Simulation summary

Q: What does DFT-r2SCAN give for RhNb₄Ta₅ [No. 123]?
A: The ħω_p is 5.86 eV, the rms band velocity at the Fermi level is 4.58 ×10⁵ m/s, the product of electrical resistivity ρ and carrier mean free path λ is 7.17 ×10⁻¹⁶ Ω m², the min. plasma freq. is 3.89 eV, the largest intraband plasma frequency is 6.63 eV and the resistivity × MFP along the best axis is 5.65 ×10⁻¹⁶ Ω m².

Task: estimate the r²SCAN + spin-orbit coupling result for Ti₂Ra₃O₇ [No. 139].
Answer: Eg (r2SCAN+SOC) 2.05 eV

Q: What does DFT-r2SCAN give for Al₂Pt₃Ni₃ [No. 47]?
A: The logarithmic volume derivative of the magnetic moment is 1.14 and the bulk modulus of elasticity is 220 GPa.

Q: What does DFT-r2SCAN give for Zn₂Mg₃Sr [No. 191]?
A: The stiffness coefficient c11 is 62.8 GPa, the stiffness coefficient c12 is 23.3 GPa, the stiffness coefficient c13 is 29.6 GPa, the stiffness coefficient c33 is 72.3 GPa and the stiffness coefficient c44 is 32.2 GPa.

Task: estimate the r²SCAN+U result for Mn₄O₇ [No. 2].
Answer: spin splitting between the valence band edges 1.53 eV and spin splitting between the conduction band edges 1.48 eV

Task: estimate the DFT-r2SCAN result for Pd₆CrTi [No. 123].
Answer: density of states at the Fermi energy 0.91 per eV per atom

Task: estimate the DFT-r2SCAN result for Hf4C2TeSe [P-6m2].
Answer: optical reflectivity R at 450 nm 37 %, optical reflectivity R at 550 nm 45 %, optical reflectivity R at 633 nm 52 % and optical reflectivity R at 650 nm 53 %

Q: What does r²SCAN+rVV10 give for SrPuO₈Te₂ [No. 12]?
A: The electron effective mass m* (in-plane) is 4.8 m_0, the electron effective mass mn* (density of states) is 8.7 m_0, the effective density of states in the conduction band at 300 K is 6.4e+20 cm^-3, the energy separation to the next conduction band of the same spin is 0.14 eV, the energy offset to the CBM of the other spin channel is 0.44 eV and the hole effective mass mh* is 17 m_0.

Task: estimate the DFT-r2SCAN result for NpLaLi₂O₆ [No. 148].
Answer: energy above hull (E_hull) 50 meV/atom, cohesion energy 5.70 eV per atom, volumetric mass density 5.96 g cm⁻³ and formation energy per atom including spin-orbit coupling -2.897 eV per atom

Q: What does r²SCAN+rVV10 give for TaRb₃Po₂S₂ [No. 42]?
A: The electric field gradient (EFG) Vzz at tantalum nuclei is -12.0 ×10²¹ V/m², the (Vxx − Vyy)/Vzz at the Ta site is 0.61, the magnitude of the Ta quadrupole coupling constant is 918 MHz, the highest Ta NQR frequency is 189 MHz, the electric field gradient (EFG) Vzz at polonium nuclei is -20.2 ×10²¹ V/m² and the (Vxx − Vyy)/Vzz at the Po site is 0.96.

Q: What does DFT-r2SCAN give for InNbZr₂ [No. 123]?
A: The CIELAB lightness L* is 76, the a* (CIELAB colour) is 0.00, the CIELAB b* (+ yellow, − blue) is -5 and the chroma C* is 5.

Q: What does r²SCAN+rVV10 give for Cs2SiTeSeS [C2/m]?
A: The average volume per atom is 37.6 Å3/atom.